diffusion of the pair of substitutional Sb and a vacancy on Si sites along the (131) twin boundary in C54 TiSi2, with a the shortest axis and c the longest by RPBE (remark: not checked against measurements) → ΔE_seg (reference: same defect in bulk TiSi2, negative = segregation favored) -1.22 eV
diffusion of the interstitial C along the coincidence interface of C54 TiSi2(001) with Ru(0001), matched at 1:3 surface cells, rotated by 29.9°, Ru strained by 2% and 1.4%, with a the shortest axis and c the longest by r2SCAN meta-GGA (remark: this method missed its lab check; an idealized interface) → ΔE_seg (reference: same defect in bulk TiSi2, negative = segregation favored) -0.72 eV